crystal & symmetry & case & theory & result \\
\hline
CsSrSbCl$_{6}$ & P312, #149 & - & r2SCAN+rVV10 & nearest neighbours (Sb–Cl) 2.67 Å; nearest neighbours (Sr–Cl) 2.88 Å; nearest neighbours (Cs–Cl) 3.43 Å \\
Tl$_{2}$WOF$_{5}$ & I4mm, #107 & - & r2SCAN+U+rVV10 & electron mass (in the ab plane) 1.1 m_e; electron mass (along c) 0.45 m_e \\
RbEu$_{3}$F$_{10}$ & Fm$\bar{3}$m, #225 & Eu-151 Moessbauer spectrometry & r²SCAN & isomer shift against EuF3 (Eu) 2.1 mm/s \\
Ag$_{4}$Au$_{3}$In & Immm, #71 & - & r²SCAN & reflectance (450 nm) 61 %; reflectance (550 nm) 79 %; reflectance (633 nm) 87 %; reflectance (650 nm) 89 % \\
BaCa$_{2}$WN$_{4}$ & Pmn2$_{1}$, #31 & - & r²SCAN & elastic constant (C11) 131 GPa; elastic constant (C12) 87.4 GPa; elastic constant (C13) 82.7 GPa; elastic constant (C22) 98.8 GPa; elastic constant (C23) 53.2 GPa; elastic constant (C33) 110 GPa \\
La$_{2}$Ni$_{3}$AuSi$_{4}$ & P$\bar{4}$m2, #115 & - & r²SCAN & states at the Fermi level per eV per atom of its element (La 5d) 0.58; states at the Fermi level per eV per atom of its element (La 4f) 0.077; states at the Fermi level per eV per atom of its element (Ni 3d) 0.46; states at the Fermi level per eV per atom of its element (Au 5d) 0.14; states at the Fermi level per eV per atom of its element (Si 3p) 0.32 \\
Ti$_{5}$Ga$_{6}$ & Immm, #71 & - & r²SCAN & resistivity times mean free path along worst axis 42.9 ×10⁻¹⁶ Ω m² \\
Ta$_{4}$CoRh & P4/mcc, #124 & - & r²SCAN & unscreened plasma energy of free electrons 3.05 eV; least unscreened plasma energy over polarisations 2.90 eV; lowest plasmon 17.94 eV; plasmonic quality −ε1/ε2 at 633 nm 0.13; sunlight absorbed by an opaque piece 37 %; daylight through a 10 nm film 17 % \\